First-principles data

compound & symmetry & case & method & remark & result \\
\hline
Cu$_{2}$Al$_{2}$S$_{3}$O & Pm & - & DFT (r2SCAN) & - & static dielectric constant 13 \\
Cs$_{2}$H$_{2}$FCl$_{3}$ & Fmm2 & under uniaxial strain of +2.4% in the [100] direction, other dimensions fixed & PET-OMat-S (machine-learned potential) & - & energy relative to the unstrained cell 0.927 meV/atom; uniaxial stress, positive in tension 0.430 GPa \\
Au$_{3}$Si & Pmm2 & - & mBEEF & doubtful: it includes the strain energy of another functional's geometry & formation energy 0.1 eV per atom \\
Ag$_{3}$Tl$_{2}$BiO$_{6}$ & C2/m & under biaxial strain of -0.8% in the (100) plane & DFT (PBEsol) & - & calculated band gap 1.2 eV \\
ordered In$_{0.5}$Ga$_{0.5}$P$_{0.25}$Sb$_{0.75}$ & P3m1 & +0.8% [0001] uniaxial strain & PET-OMAD-S (machine-learned potential) & without LO-TO splitting & highest zone-center phonon frequency 298 cm⁻¹ \\
BeZnSnSiP$_{4}$ & I-4 & using the BeCdSnSiP$_{4}$ cell parameters & DFT (PBEsol) & - & static dielectric constant 13 \\
La$_{2}$SnSe$_{4}$ & C2/m & - & DFT (PBEsol) & - & formation energy -1.5 eV per atom \\
NaTaN$_{2}$ & I-42d & - & DFT (PBEsol) & - & bulk modulus 69 GPa \\
YLaAl$_{4}$ & F-43m & - & DFT (r2SCAN) & - & density of states within about 0.2 eV of the Fermi level 0.662 states/eV per atom \\
CsCuSe & Cmcm & under uniaxial strain of +2.4% in the [100] direction, other dimensions fixed & DFT (PBEsol) & - & calculated smallest direct gap 1.498 eV \\
ordered InP$_{0.2}$As$_{0.6}$Sb$_{0.2}$ & Imm2 & - & PET-MAD-S 1.6+D3(BJ) (machine-learned potential) & without LO-TO splitting & highest zone-center phonon frequency 302 cm⁻¹ \\
ordered Cs$_{0.5}$K$_{0.5}$MgSb$_{0.5}$As$_{0.5}$ & Imm2 & - & DFT (PBEsol) & doubtful & mean electronic relative permittivity 7.476; long-wavelength refractive index (mean over directions) 2.734 \\